Formula  Symmetry  System  Method  Result
vacancy-ordered double perovskite Rb2TeBr6  Fm-3m  -  r2SCAN meta-GGA  volume per atom 36 A^3/atom
tetragonal BAsO4  I-4  in the unit cell of BPO4  r2SCAN meta-GGA  effective mass of electrons 0.65 mₑ